Formula & Symmetry & Case & Theory & Remark & Result \\
\hline
Heusler TaRu2Al & Fm-3m & - & r2SCAN+rVV10 & - & Voigt-Reuss-Hill Poisson ratio ν_VRH 0.260; speed of sound (longitudinal, polycrystalline) 6.311 km/s; speed of sound (shear waves, polycrystal) 3.596 km/s; θ_D from elastic constants 488.2 K \\
In₂CuO₄ & Fd3̄m & - & HSE06 hybrid DFT & - & computed VBM–CBM gap 0.0 eV \\
Sc2InAl2N5 & C2/m & +1% biaxial strain in the (010) plane & GGA-PBEsol & - & orientationally averaged effective hole mass (harmonic average) 0.598 mₑ; total energy per atom referenced to zero strain 2.791 meV/atom; average in-plane stress (σ_xx + σ_yy)/2 (tensile > 0) 4.528 GPa \\
Ga₂InP₃ & Imm2 & - & GGA-PBE & - & formation energy from the elements -0.3 eV per atom \\
Al5P4As & Imm2 & - & r2SCAN meta-GGA & - & computed VBM–CBM gap 1.8 eV \\
Na₃Cl₂Br & P6̄m2 & - & GGA-PBEsol & without LO-TO splitting & highest optical phonon frequency at Γ 241 1/cm \\
PdAgCo₂ & P6̄m2 & +1.6% uniaxial strain along [1-100] & GGA-PBE & - & magnetic moment per atom 1.0 μ_B/atom \\
Cd₄S₂TeSe & P4mm & - & SevenNet-l3i5 (machine-learned potential) & doubtful: it includes the strain energy of another functional's geometry & formation energy from the elements -0.4 eV per atom \\